Computed values

| Crystal | Symmetry | Theory | Formation energy [eV/atom] |
|---|---|---|---|
| CuAgCdSnS2Te2 | C2, No. 5 | HSE06 | -0.37 |
| Fe3GeAl2 | P4/mmm, No. 123 | LDA | -0.41 |
| Ba3ZrAl2O9 | P-3m1 | HSE06 | -2.73 |
| SrYIr4 | F-43m, No. 216 | rev-vdW-DF2 | -0.50 |